Calculated properties

[DFT (r2SCAN)] low-density amorphous InGaZnO4 (5.24 g/cm³), In atom (bonded to 5 O; 3.12 Å from the defect) at an O vacancy (charge +2; the missing O was bonded to 1 In, 1 Ga and 1 Zn; nearest metals In at 2.5 Å, Zn at 2.7 Å, Ga at 2.8 Å, Zn at 3.0 Å and In at 3.1 Å) (remark: not checked against measurements; a learned potential made the glass; without the cell's charged background, about 0.2 eV higher per unit of positive charge; with the core hole its sign may differ): In 1s binding energy shift in the initial-state approximation, relative to the In mean in the pristine film = -0.03 eV, initial-state In 1s core-level shift (CLS) from the same atom's binding energy in the pristine structure = 0.16 eV